Simulation summary

the reaction MoO2Br2* + Si* → MoO2Br* + SiBr* on Si-terminated tetragonal MoSi2(112) precovered with 16.9 Si per nm², 1.24 nm² cell by harmonic transition-state theory on optB88-vdW//rev-vdW-DF2 (remark: the same calculation in rev-vdW-DF2 missed its lab check on clean surfaces' barriers; the surface itself rearranges; the layer rearranges into a lower form than its reference; the layer has a lower arrangement that the search missed; may be too fast, as any rise to the separated fragments isn't counted) => log10 k_fwd (s⁻¹ per site, unit coverages) at 200 °C 7.6, log10 k_fwd (s⁻¹ per site, unit coverages) at 300 °C 8.3, log10 k_fwd (s⁻¹ per site, unit coverages) at 400 °C 8.8
clean rutile GeO2 (110) surface, ordered monolayer of the carboxylic acid C13H26O2 (R-COOH → RCOO* + H*, R = dodecyl, H* on a surface anion), molecular coverage 2.8 nm⁻², 1 per periodic cell by rev-vdW-DF2 (remark: this kind of calculation missed its lab check; sensitive to the slab's thickness; such tilts were far too large) => tilt angle of the tails relative to the surface normal 60 deg
transition state of the gas-phase reaction Ru(C2H5)Cp(CO)2 + Si(OH)(OSiH3)3 → Ru(C2H5)(OH)(CO)2 + Si(OSiH3)3(cyclo[CHCHCHCHCH]), singlet path, step 2 of 2; second reactant: a molecular model of a lone silanol; surface modeled: silica by ωB97X-D3(BJ) (remark: another of the model's groups binds in the highest saddle, which may lie too low) => r(Si–C) for the bond made in the reaction 1.88 Å, Mayer bond index of the Si-C bond that the reaction creates 1.00
HfZrO4 in Pc, Al on Hf's site next to Al on Hf's site, polar orthorhombic phase, Hf and Zr in alternate (001) planes, charge -1, spin 1/2, about C1 symmetry, nucleus: O with 1 Al at 1.86 Å and 1 Zr at 2.22 Å, with the most spin by HSE06 hybrid DFT (remark: this charge is never the stable one) => ¹⁷O isotropic hyperfine coupling constant -47.4 MHz, ¹⁷O anisotropic HFCC A_aniso (A∥ = A_iso + 2A_aniso) -113 MHz, ¹⁷O quadrupole coupling constant -12.1 MHz, asymmetry of the EFG tensor 0.48, Voronoi atomic spin population ρ 0.731 electrons, Ns↑ − Ns↓ in the atom's PAW sphere 0.011 electrons
low-k organosilicate glass (SiCOH) with a 1:3 CH3:Si ratio (Si30C10O55H30 supercell), reaction Si-CH3 + HBr → Si-Br + CH4 of one molecule with one Si-CH3 bond, reactant complex at a single typical site: bond length 1.83 Å, Si under attack with 3 O and 1 C neighbors, departing C with 3 H and 1 Si neighbors at 109°, 111° and 112° to the bond by r2SCAN+rVV10 (remark: the glass is a bond-switching model) => Si–C distance for the scissile bond (attacked to departing atom) 1.83 Å, Si–Br_mol distance at the attacked Si 4.64 Å, internuclear distance r from the transferred H to the Br of the attacking molecule 1.43 Å, r(leaving C···transferred H) 4.02 Å
F-terminated bixbyite Y2O3(111) (fluorinated, 3.1 bridging F nm⁻²) with an additional 2.1 HF nm⁻² adsorbed, 1.94 nm² supercell by r2SCAN+rVV10 (remark: from a provisional projection) => mean ICOHP per F–Y bond for added F coordinated to 4 Y and lying more than 0.6 Å below at least one of them -2.29 eV, avg. F-Y ICOBI bond order (added F bonded to 4 Y, ≥1 of them over 0.6 Å above it) 0.22
β-Si3N4(0001) with 6.0 NH2 and 6.0 NH per nm², band of the N-H stretch of hydrogen-bonded NH2 bonded to Hf and Si (one mode per cell) at the reacting site after the step N-H* + HfBr4 → N-HfBr3* + HBr, 1.5 nm² cell by DFT (PBEsol) (remark: not checked against measurements; the product may have lower forms; rough, from few k-points) => IIR per cell (in-plane, x + y) 460 km/mol
H/GaN(000-1), neutral Zn atom on Ga's site, fractional H surface coverage 0.75, slab supercell with 1.05 nm² surface area per side by r2SCAN+rVV10 (remark: the polar slab has an unscreened field) => net Bader charge on the Zn atom in the second atomic layer 1.15 e, Bader charge of the Zn atom in the fourth atomic layer 1.13 e, Bader charge of Zn in the fifth subsurface layer 1.14 e
amorphous indium gallium zinc oxide with an atomic ratio of In:Ga:Zn = 5:1:6, Zn atom (bonded to 5 O at 1.99 to 2.27 Å) (the higher in coupling of 2 such), undefected host, quenched structure no. 6 by HSE06 on r2SCAN geometries (remark: such values missed their lab check; a learned potential made the glass) => ⁶⁷Zn NMR quadrupolar coupling parameter C_Q 14.3 MHz
initially bare anatase TiO2(001), after adsorbing 5.5 HBr per nm², removal of one surface atom as TiBr4(g), 1.28 nm² cell by RPBE//r2SCAN+rVV10 (remark: not checked against measurements; a rebuilt layer, which a real surface needn't reach; an upper bound; the starting surface has a lower form) => ΔE_removal at the most favorable site found, with any ligands drawn from the surface 0.19 eV
rhombohedral perovskite LaAlO3, Ca-on-La substitution, lowest formation energy configuration for each q by DD-r2SCAN (remark: rough, as the host's stress is far from linear; not checked against measurements) => shift per unit pressure of the (+1/0) defect level measured from the valence band edge, ET − EV -4 meV/GPa, ∂(E_CBM − ε(+1/0))/∂P -4 meV/GPa
an O vacancy near the interface of Si2N2O on Si(001), 4.5 Å into the amorphous Si2N2O from interface 1, at a site bonded to 2 Si, Fermi level at the VBM of Si, against O2 molecules by r2SCAN meta-GGA (remark: one site in one model; not checked against measurements) => formation energy, charge state 0 4.64 eV